Computed values

Within DD-r²SCAN, C replacing O paired with La replacing Hf in monoclinic HfO₂ (lowest-energy configuration for each charge state) (remark: not checked against measurements) is found to have a relaxation volume (charge state -1, electron reservoir at the VBM) of 17.8 Å3, a relaxation volume (charge state -1, electron reservoir at the CBM) of 16.5 Å3, a dE_f/dε_∥ ((001) biaxial strain, tension positive, charge state -1, E_F = E_VBM) of -303 meV/% and a first derivative of the defect formation energy with respect to tensile strain, [100] uniaxial stress, q = -1, Fermi level pinned at the top of the valence band of -80 meV/%.
the reaction Ni(iPr-amd)2(g) + 2 SiH4(g) → NiSi2(s) + 2 CH3CH(CH3)NCHCH3(g) + 2 CH3CN(g) + C2H4(g) + 5 H2(g) (iPr-amd: N,N'-diisopropylacetamidinate) was studied in r²SCAN+rVV10//rev-vdW-DF2 (remark: this method missed its lab check, putting depositions too far uphill), where its E_elec(products) − E_elec(reactants) equals 2.26 eV, its reaction free energy at 200 °C with each gas at 1 bar equals -3.40 eV, its reaction free energy at 300 °C with each gas at 1 bar equals -4.42 eV and its reaction free energy at 400 °C with each gas at 1 bar equals -5.45 eV.